a-Ge40Te60 by r2SCAN with HSE06's shift (remark: a learned potential made the glass) → n (λ = 1550 nm) 4.795
amorphous Al54Mg24Si17B5 oxide by r2SCAN+rVV10 (remark: a learned potential made the glass) → mean Born effective charge of aluminum 2.70 e, mean Born effective charge of boron 2.08 e, mean Born effective charge of magnesium 2.04 e, mean Born effective charge of oxygen -1.75 e, mean Born effective charge of silicon 3.08 e
a-Ta2O5-TiO2 (molar ratio 58.7:41.3) by r2SCAN+rVV10 (remark: a learned potential made the glass; this method failed its lab check; its conductivities tend to be low) → k_AF (T = 100 K) 0.380 W/mK, k_AF (T = 150 K) 0.521 W/mK, k_AF (T = 200 K) 0.624 W/mK, k_AF (T = 250 K) 0.699 W/mK, k_AF (T = 400 K) 0.830 W/mK, k_AF (T = 500 K) 0.873 W/mK
a-S42Te38Ge20 by r2SCAN+rVV10 (remark: a learned potential made the glass; the alloy has partly unmixed; this method failed its lab check; its conductivities tend to be low) → k_AF (T = 600 K) 0.145 W/mK